Calculated properties

r2SCAN gives AlBiO16Sn6 [No. 8] a bulk modulus B of 197 GPa.
r²SCAN+rVV10 predicts that BaC3Sr [No. 8] has a bulk modulus B of 58 GPa.
r2SCAN gives CuPt2Rh [No. 166] a bulk modulus B of 245 GPa.
r2SCAN predicts that Pt3Rh7Sn2 [No. 164] has a bulk modulus B of 234 GPa.
r2SCAN predicts that HfNi4Zn [No. 216] has a bulk modulus B of 194 GPa.
r²SCAN+U predicts that Li2NiO3 [No. 12] has a bulk modulus B of 133 GPa.
r2SCAN gives P4TiV [No. 8] a bulk modulus B of 141 GPa.
r2SCAN gives Zr5Sb4 [P63/mcm] a bulk modulus B of 113 GPa.